Within DFT (LDA), MnAu intermetallic (Pm3̄m) is found to have a net moment of 0.00 μB/atom.

Within DFT-r2SCAN, Ba₂CdS₃ (barium cadmium sulfide) (P3̄m1) is found to have a density of 4.745 g/cm³, a mean distance to the nearest neighbour of 3.001 Å, a lattice constant a of 4.338 Å, a lattice constant c of 10.37 Å and a mean distance from the Cd site to its 6 nearest neighbours of 2.860 Å.